ωB97X-D3(BJ) gives gaseous Zn(nBu)⁻ (singlet, anion of: butylzinc) a distance from central Zn to ligand C of 2.178 Å.

ωB97X-D3(BJ) gives the reactant-side complex (gas-phase protolysis, Zn(C2H5)2 + CH3OH → Zn(C2H5)(CH3O) + C2H6) (spin-zero state) a Zn–C separation for the bond that undergoes scission in the reaction of 1.98 Å, a Mayer bond order for the zinc–carbon bond that undergoes cleavage in the reaction of 0.95, a H–O separation for the bond that undergoes scission in the reaction of 0.96 Å, a Mayer bond order for the hydrogen–oxygen bond that undergoes cleavage in the reaction of 0.95, a distance between the Zn and O atoms that become bonded in the reaction of 2.35 Å and a Mayer bond order of the Zn–O bond formed in the reaction of 0.14.

ωB97X-D3(BJ) gives the gas-phase formation of Zn(C2H5)Cl and C2H6 from Zn(C2H5)2 and HCl by protonolysis a r(Zn–C) of the reacting bond in the first reactant of 1.96 Å, a BO_Mayer(Zn–C) of the reacting bond in reactant 1 of 0.97, a Hirshfeld stockholder charge of the first reactant's zinc atom of 0.48 e, a bond distance d(H–Cl) (reactant 2, reacting bond) of 1.28 Å and a Mayer bond order of the reacting H-Cl bond in the second reactant of 0.99.

PBE0-D3(BJ) gives gaseous ZnMe(NiPr2) a central-atom-to-ligand Zn-C distance of 1.913 Å, a central-atom-to-ligand Zn-N distance of 1.819 Å, an intrinsic atomic orbital partial charge on the central zinc of 1.25 e and a net Bader charge on the Zn center of 0.92 e.

ωB97X-D3(BJ) predicts that Pt(CH3)2(CO)2 + Zn(C2H5)2 → Pt(C2H5)(CH3)(CO)2 + Zn(C2H5)(CH3) (gas-phase ligand exchange) has a distance between the newly bonded Zn and C atoms in the second product of 1.94 Å, a MBO of the newly formed Zn–C bond in product 2 of 1.01 and a Hirshfeld charge on Zn in the second product of 0.48 e.

ωB97X-D3(BJ) predicts that gaseous ZnEt(OEt) (name: ethoxo(ethyl)zinc) has a distance from central Zn to ligand C of 1.936 Å, a zinc–oxygen distance of 1.782 Å and a ∠C–Zn–O of 177 deg.

ωB97X-D3(BJ) gives gaseous ZnPh2 (name: diphenylzinc) a distance from central Zn to ligand C of 1.933 Å and a carbon–zinc–carbon angle of 180 deg.

PBE0-D3(BJ) gives gaseous ZnMe(OSiH3) a central-atom-to-ligand Zn-C distance of 1.900 Å, a central-atom-to-ligand Zn-O distance of 1.759 Å, an intrinsic atomic orbital partial charge on the central zinc of 1.29 e and a net Bader charge on the Zn center of 1.01 e.

ωB97X-D3(BJ) gives gaseous ZnMe2(thf) (name: dimethyl(tetrahydrofuran)zinc) a distance from central Zn to ligand C of 1.963 Å, a zinc–oxygen distance of 2.353 Å, a carbon–zinc–carbon angle of 163 deg and a ∠C–Zn–O of 99 deg.

PBE0-D3(BJ) predicts that gaseous ZnMe2(NHMe2) has a central-atom-to-ligand Zn-C distance of 1.952 Å, a central-atom-to-ligand Zn-N distance of 2.342 Å, an intrinsic atomic orbital partial charge on the central zinc of 1.23 e and a net Bader charge on the Zn center of 0.86 e.

ωB97X-D3(BJ) gives the transition state for gas-phase ligand exchange between Zn(C2H5)2 and Si2H6 to give ZnH(C2H5) and CH3CH2SiH2SiH3 (on the singlet surface) a r(Zn–C) for the bond being broken of 2.16 Å, a Mayer bond index of the breaking Zn···C bond of 0.47, a r(Si–H) for the bond being broken of 1.67 Å, a Mayer bond index of the breaking Si···H bond of 0.50, a r(Zn–H) for the bond being formed of 1.72 Å and a BO_Mayer(Zn–H) of the forming bond of 0.43.

ωB97X-D3(BJ) gives gaseous ZnMe(SH) (name: methyl(sulfanyl)zinc) a zinc–carbon distance of 1.934 Å, a zinc–sulfur distance of 2.171 Å and a ∠C–Zn–S of 179 deg.

ωB97X-D3(BJ) gives gaseous ZnMe2⁺ (doublet, cation of: dimethylzinc) a distance from central Zn to ligand C of 2.048 Å and a carbon–zinc–carbon angle of 180 deg.

ωB97X-D3(BJ) predicts that gaseous ZnMe(OAc)⁺ (doublet, cation of: (acetato)(methyl)zinc) has a distance from central Zn to ligand C of 2.191 Å, a shortest centre–ligand Zn–O bond distance of 1.950 Å, a maximum centre-to-ligand Zn–O distance of 1.961 Å, a min ∠C-Zn-O of 141 deg, a largest carbon–zinc–oxygen bond angle of 151 deg and an oxygen–zinc–oxygen angle of 68 deg.

ωB97X-D3(BJ) gives the post-reactive complex for Zn(CH3)2 + AlH3 → ZnH(CH3) + AlH2(CH3) (ligand exchange, gas phase) (spin-zero state) a Zn–C separation for the bond that undergoes scission in the reaction of 3.86 Å, a Mayer bond order for the zinc–carbon bond that undergoes cleavage in the reaction of 0.00, an Al–H separation for the bond that undergoes scission in the reaction of 1.74 Å, a Mayer bond order for the aluminum–hydrogen bond that undergoes cleavage in the reaction of 0.47, a distance between the Zn and H atoms that become bonded in the reaction of 1.75 Å and a Mayer bond order of the Zn–H bond formed in the reaction of 0.49.

ωB97X-D3(BJ) gives gaseous ZnEt2(py) (name: diethyl(pyridine)zinc) a distance from central Zn to ligand C of 1.984 Å, a zinc–nitrogen distance of 2.289 Å, a carbon–zinc–carbon angle of 158 deg and a ∠C–Zn–N of 101 deg.